Within PBE, a rocksalt lanthanum monoselenide(110) slab (8.5 Å film) is found to have an electron work function of 2.15 eV.
Within LDA, In₅GaAs₂PSb₃ (space group No. 6) (remark: doubtful: it includes the strain energy of another functional's geometry) is found to have a mixing energy relative to In₅GaAs₃Sb₃ and In₅GaP₃Sb₃ in the Pm structure of -1.338 meV atom⁻¹.